Simulation summary

La₄MgIn₃ [No. 139] was studied in DFT-r2SCAN, where its average imaginary part of the interband relative permittivity (800–2500 nm) equals 35. Within DFT-r2SCAN, Sc₃Ni₄Ge₂Si₂ [No. 71] is found to have an average imaginary part of the interband relative permittivity (800–2500 nm) of 21. Within DFT-r2SCAN, HfZr₂O [No. 52] is found to have an average imaginary part of the interband relative permittivity (800–2500 nm) of 27. Within DFT-r2SCAN, MgAg₆Zn₅ [No. 65] is found to have an average imaginary part of the interband relative permittivity (800–2500 nm) of 11.